Computed values

C16H20CaO12P2 in P-1 by HSE06 → calculated energy band gap 4.25 eV
K2MnV4O12 in P21/c by r2SCAN+U → c-axis hole effective mass 2.7 m₀, mh* (∥ b) 2.9 m₀
Fe3Pt4Ag in P4/mmm by r2SCAN → 3d-projected local density of states at the Fermi level per eV per iron atom 0.91, 5d-projected local density of states at the Fermi level per eV per platinum atom 0.27, 4d-projected local density of states at the Fermi level per eV per silver atom 0.083
LaIrGe in I41md by r2SCAN → imaginary part of the interband dielectric function at 0.5 eV 40, imaginary part of the interband dielectric function at 0.75 eV 65, imaginary part of the interband dielectric function at 1 eV 43, imaginary part of the interband dielectric function at 1.25 eV 23, imaginary part of the interband dielectric function at 1.5 eV 16, imaginary part of the interband dielectric function at 2 eV 23
AuBaGe in P213 by r2SCAN → second-order elastic constant C11 75.3 GPa, second-order elastic constant C12 47.0 GPa, second-order elastic constant C44 25.8 GPa
La2Au3GaAl4 in P-4m2 by r2SCAN → second-order elastic constant C11 167 GPa, second-order elastic constant C12 47.6 GPa, second-order elastic constant C13 78.3 GPa, second-order elastic constant C33 146 GPa, second-order elastic constant C44 50.1 GPa, second-order elastic constant C66 38.3 GPa
Sc3IrCu2 in P-3m1 by r2SCAN → bare intraband plasma frequency ħω_p 4.15 eV, lowest principal unscreened plasma frequency 3.94 eV, ħω of the lowest plasmon 13.27 eV, −ε1/ε2 at 633 nm 0.04, solar-weighted absorptance of an optically thick sample 43 %, daylight transmittance of a 10 nm film 41 %
Al3Pt4PdLa2 in P-4m2 by r2SCAN → spectral reflectance R(λ) at 450 nm 51 %, spectral reflectance R(λ) at 550 nm 50 %, spectral reflectance R(λ) at 633 nm 58 %, spectral reflectance R(λ) at 650 nm 59 %
BiPd4As in C2/c by r2SCAN → bare intraband plasma frequency ħω_p 4.48 eV, lowest principal unscreened plasma frequency 3.31 eV, ħω of the lowest plasmon 16.77 eV, −ε1/ε2 at 633 nm 0.14, solar-weighted absorptance of an optically thick sample 40 %, daylight transmittance of a 10 nm film 26 %
VYSr2O6 in C2/m by r2SCAN → second-order elastic constant C46 -5.5 GPa
Ca2BiNbO6 in Cmc21 by r2SCAN → electron DOS effective mass 2.7 m₀, effective density of states at the conduction band edge at 300 K 1.1e+20 cm^-3, energy separation between the two lowest conduction bands 0.54 eV, mh* 4.5 m₀, valence-band density-of-states effective mass 6.4 m₀, effective density of states at the valence band edge at 300 K 4e+20 cm^-3
GeAsSe in Pnna by r2SCAN+rVV10 → As 4p-band center vs. VBM (occupied states) -2.54 eV, 4p-projected electron count per Se site in the occupied bands 4.4, Se 4p-band center vs. VBM (occupied states) -2.25 eV
cobalt gallate (CoGa2O4) in P4122 by r2SCAN+U shifted to the HSE06 gap → photon energy at which the direct absorption coefficient reaches 1 μm⁻¹ 4.00 eV, calculated offset of the absorption onset above the band gap 1.15 eV, photon energy at which the direct absorption coefficient reaches 10 μm⁻¹ 4.76 eV, α_direct at λ = 589 nm 0.00 per μm, theoretical maximum power conversion efficiency of a 0.5 μm thick solar cell from direct absorption 0.5 %
Na2HPO4·H2O in P-1 by r2SCAN → second-order elastic constant C11 67.1 GPa, second-order elastic constant C12 30.0 GPa, second-order elastic constant C13 30.7 GPa, second-order elastic constant C22 85.2 GPa, second-order elastic constant C23 23.5 GPa, second-order elastic constant C33 86.2 GPa
CsNaPb2Cl6 in R3 by r2SCAN shifted to the HSE06 gap + spin-orbit coupling → photon energy at which the direct absorption coefficient reaches 1 μm⁻¹ 2.77 eV, calculated offset of the absorption onset above the band gap 0.07 eV, photon energy at which the direct absorption coefficient reaches 10 μm⁻¹ 3.60 eV, α_direct at λ = 589 nm 0.00 per μm, theoretical maximum power conversion efficiency of a 0.5 μm thick solar cell from direct absorption 6.9 %
Cu2Pb2Br7 in C2/m by r2SCAN+rVV10 shifted to the HSE06 gap → photon energy at which the direct absorption coefficient reaches 10 μm⁻¹ 1.35 eV, theoretical maximum power conversion efficiency of a 0.5 μm thick solar cell from direct absorption 29.9 %